Simulation summary

Mo(PF3)6 adsorbed on (112)-oriented, Si-terminated tetragonal MoSi2 after prior adsorption of 2.4 Cl atoms/nm², supercell area of 1.65 nm² | rev-vdW-DF2 | length of the longest Mo-P bond within the adsorbed species: 2.37 angstrom | length of the longest F-P bond within the adsorbed species: 1.58 angstrom